Ca<sub>3</sub>Cd<sub>2</sub> (space group P-3m1) | GGA-PBEsol | lowest optical phonon frequency at Γ (imaginary shown as negative) 73.25 cm^-1
PbSi<sub>3</sub>Ge<sub>4</sub> (space group R3m) | PET-OMAD-S (machine-learned potential) | lowest optical phonon frequency at Γ (imaginary shown as negative) 29.99 cm^-1
CrRh (space group P4/mmm) | HSE06 | lowest optical phonon frequency at Γ (imaginary shown as negative) 160.8 cm^-1
Y<sub>2</sub>CBr<sub>2</sub> (space group R-3m), +2.4% shear strain between [11-20] and [0001] | rVV10 | lowest optical phonon frequency at Γ (imaginary shown as negative) 74.91 cm^-1
PtCu2Zn3 (space group P4/mmm), on the lattice of PtAu2Zn3 | HSE06 | lowest optical phonon frequency at Γ (imaginary shown as negative) 47.06 cm^-1
BaAgSn<sub>3</sub> (space group I4mm) | PET-OMat-S (machine-learned potential) | lowest optical phonon frequency at Γ (imaginary shown as negative) 50.02 cm^-1
CaBi<sub>2</sub>HfO<sub>6</sub> (space group R3), -3.6% biaxial strain in the (0001) plane, other dimensions held | GGA-PBEsol | lowest optical phonon frequency at Γ (imaginary shown as negative) 99.85 cm^-1
Sn<sub>9</sub>Si (space group R3m), +1% biaxial strain in the (0001) plane | GGA-PBEsol | lowest optical phonon frequency at Γ (imaginary shown as negative) 26.04 cm^-1
Mg<sub>3</sub>ZnS<sub>3</sub>Te (space group Pm) | r²SCAN | lowest optical phonon frequency at Γ (imaginary shown as negative) 61.49 cm^-1
FePt<sub>2</sub>Ni (space group P4/mmm), +1% biaxial strain in the (001) plane | HSE03 | lowest optical phonon frequency at Γ (imaginary shown as negative) 106.5 cm^-1
ScTaO<sub>4</sub> (scandium orthotantalate) (space group I-4m2), -2.25% uniaxial strain along [001] | PET-OMAD-S (machine-learned potential) | lowest optical phonon frequency at Γ (imaginary shown as negative) 102.2 cm^-1 | average κ<sub>L</sub> at 300 K 13.45 W/m·K | κ<sub>L</sub> perpendicular to c at 300 K 17.94 W/m·K | c-axis phonon thermal conductivity κ<sub>ph</sub> at T = 300 K 4.482 W/m·K | average lattice thermal conductivity of the isotopically pure crystal at 300 K 13.46 W/m·K
Ba<sub>4</sub>BiAsO<sub>8</sub> (space group Cmmm), -1.5% uniaxial strain along [100] | GGA-PBEsol | lowest optical phonon frequency at Γ (imaginary shown as negative) -57.38 cm^-1
Hf<sub>2</sub>ZnN (space group Cmcm) | GGA-PBEsol | lowest optical phonon frequency at Γ (imaginary shown as negative) 76.86 cm^-1
VAsO<sub>5</sub> (vanadium(V) oxide arsenate) (space group P4/nmm), on the lattice of VPO5 | rVV10 | lowest optical phonon frequency at Γ (imaginary shown as negative) -149.2 cm^-1
Ag<sub>4</sub>Pd<sub>4</sub>Ge (space group I4/mmm) | GGA-PBEsol | lowest optical phonon frequency at Γ (imaginary shown as negative) 87.76 cm^-1
Mg<sub>2</sub>VO<sub>4</sub> (space group C2/m) | MACE-MPA-0 (machine-learned potential) | lowest optical phonon frequency at Γ (imaginary shown as negative) -65.42 cm^-1
Cr<sub>2</sub>WRh<sub>9</sub> (space group P-3m1) | PET-OMat-S (machine-learned potential) | lowest optical phonon frequency at Γ (imaginary shown as negative) 102.9 cm^-1
HfRhCuSi<sub>2</sub> (space group I-4m2) | GGA-PBEsol | lowest optical phonon frequency at Γ (imaginary shown as negative) 102.9 cm^-1
LaYRhCu (space group Amm2) | GGA-PBEsol | lowest optical phonon frequency at Γ (imaginary shown as negative) 70.76 cm^-1
CsAuBr6 (space group R-3) | GGA-PBEsol | lowest optical phonon frequency at Γ (imaginary shown as negative) 35.26 cm^-1
Ti<sub>3</sub>Sn (space group Pm-3m) | SevenNet-l3i5 (machine-learned potential) | lowest optical phonon frequency at Γ (imaginary shown as negative) 99.84 cm^-1
V<sub>6</sub>TaMo (space group P4/mmm) | GGA-PBEsol | lowest optical phonon frequency at Γ (imaginary shown as negative) 113.4 cm^-1
InGa3P2As2 (space group P3m1), at 4 GPa | GGA-PBEsol | lowest optical phonon frequency at Γ (imaginary shown as negative) 41.58 cm^-1
ZnSe (space group P42/mnm) | r²SCAN | lowest optical phonon frequency at Γ (imaginary shown as negative) 19.92 cm^-1 | mean electronic dielectric constant ε<sub>∞</sub> 6.028 | average κ<sub>L</sub> at 300 K 8.223 W/m·K | κ<sub>L</sub> perpendicular to c at 300 K 7.190 W/m·K | c-axis phonon thermal conductivity κ<sub>ph</sub> at T = 300 K 10.29 W/m·K | average lattice thermal conductivity of the isotopically pure crystal at 300 K 8.502 W/m·K [observed: ZnSe (F-43m): thermal conductivity 18 W/(m K) (polycrystal, CVD); ZnSe (cubic, F-43m): thermal conductivity 18 W/(m K) (single crystal); ZnSe (phase not stated): electronic permittivity 5.9 (optical dielectric constant)]